Computed values

[PBEsol] face-centered cubic Zr: polycrystalline P-wave velocity = 4.547 km s⁻¹, vt (polycrystal) = 2.219 km s⁻¹, Debye temperature ΘD from the average sound velocity = 263.8 K; vs lab value: Zr (P63/mmc): longitudinal speed of sound 4.65 km/s (polycrystal, 293 K); Zr (hexagonal, P63/mmc): transverse speed of sound 2250 m/s (298 K); Zr (phase not stated): Debye temperature 290 K (calorimetric, from low-temperature specific heat, critically selected value)
[PBEsol+D3(BJ)] 3C-SiC (F-43m): polycrystalline P-wave velocity = 12.15 km s⁻¹, vt (polycrystal) = 7.643 km s⁻¹, Debye temperature ΘD from the average sound velocity = 1151 K; vs lab value: longitudinal speed of sound 11.2 km/s (cubic), Debye temperature 1200 K (3C, quoted as acoustic-phonon Debye temperature, approximate); SiC (phase not stated): transverse speed of sound 7700 m/s (ceramic, hot-pressed)
[PBEsol] rock-salt InN (Fm-3m): polycrystalline P-wave velocity = 6.140 km s⁻¹, vt (polycrystal) = 3.516 km s⁻¹, Debye temperature ΘD from the average sound velocity = 501.1 K, D(E) averaged from about 0.2 eV below to about 0.2 eV above EF = 0.022 states/eV per atom; vs lab value: InN (wurtzite, P63mc): Debye temperature 660 K (calorimetric, calorimetry)
[PBEsol] PbS (Fm-3m), lattice fixed to that of PbSe: polycrystalline P-wave velocity = 3.256 km s⁻¹, vt (polycrystal) = 1.969 km s⁻¹, Debye temperature ΘD from the average sound velocity = 212.7 K; vs lab value: unstrained PbS (Fm-3m): longitudinal speed of sound 3.75 km/s (298 K); unstrained PbS (NaCl type, Fm-3m): transverse speed of sound 1910 m/s, Debye temperature 225 K (calorimetric)